Computed values

- YSbTe₄ (P4/nmm, tetragonal): r2SCAN+rVV10 magnetic moment per atom 0.00 μB per atom
- B₂O₃ (boron oxide) (R3, rhombohedral): r²SCAN magnetic moment per atom 0.00 μB per atom
- Mg₂LaP₂ (P-3m1, trigonal): r2SCAN+rVV10 magnetic moment per atom 0.00 μB per atom
- TaDyPb₂O₆ (R3, rhombohedral): r²SCAN (remark: 4f moments left out) magnetic moment per atom 0.00 μB per atom
- Sr2GaGe (Amm2): r²SCAN magnetic moment per atom 0.00 μB per atom
- WCaAs₂ (P6₃/mmc, hexagonal): r²SCAN magnetic moment per atom 0.00 μB per atom
- Li₅AsSe₄Br₂ (Amm2, orthorhombic): HSE magnetic moment per atom 0.00 μB per atom
- Be2GeO4 (P-1): HSE magnetic moment per atom 0.00 μB per atom
- LaHgO2F (Pnma): r²SCAN magnetic moment per atom 0.00 μB per atom
- CeOsAsN (P4/nmm): r²SCAN magnetic moment per atom 0.00 μB per atom
- SrPdF4 (I4/mcm): r²SCAN magnetic moment per atom 0.00 μB per atom
- TiCs₂As₂ (Ibam, orthorhombic): r2SCAN+rVV10 magnetic moment per atom 0.00 μB per atom
- GaCdLiF₆ (P312, trigonal): r²SCAN magnetic moment per atom 0.00 μB per atom
- CaNbO₄H (Pca2₁, orthorhombic): r²SCAN magnetic moment per atom 0.00 μB per atom
- NiBa₂H₆ (C2/m, monoclinic): r2SCAN+rVV10 magnetic moment per atom 0.00 μB per atom
- MoO2Cl2 (Cc): r2SCAN+D4 magnetic moment per atom 0.00 μB per atom